Within transition-state theory on optB88-vdW//r²SCAN+rVV10, the reaction MoOF4 → MoOF3* + F* at a full inhibitor layer of butanethiol (bound by BuSH → C4H9S* + ½ H2; 5.9 per nm²) on clean Mo(110) surface (1.54 nm² supercell, gas pressure 10 Pa) (remark: not checked against measurements; from a constrained structure, not a true saddle; its electronic state is in doubt; the adsorbed precursor is ionized, so this holds only at about one per cell; the inhibitors move aside, over an unknown barrier; the top may be a constrained point on the way into the layer; with estimated vibrations) is found to have an Arrhenius activation energy for reaction from the adsorbed state (400 °C) of 1.79 eV, a common logarithm of the forward reaction rate coefficient (per second, from the adsorbed state) at 400 °C of -1.2 and a log10 of the site-normalised forward rate (s⁻¹) at 400 °C, reverse step neglected of -5.1.